rock-salt PbSe / PET-OMAD-S (machine-learned potential) / enthalpy of formation -0.53 eV per atom [experimental value: formation enthalpy -100 kJ/mol (cubic, 298 K)]
NbSe$_{2}$ [P6$_{3}$/mmc, #194], sheet, 1-layer slab / PET-OMAD-S (machine-learned potential) (remark: doubtful: it includes the strain energy of another functional's geometry) / enthalpy of formation -0.83 eV per atom
Ga2TeSe [P3m1] / PBE+D3(BJ) / enthalpy of formation -0.40 eV per atom
PdCs$_{2}$I$_{2}$Br$_{4}$ [I4/mmm, #139] / r²SCAN / enthalpy of formation -1.25 eV per atom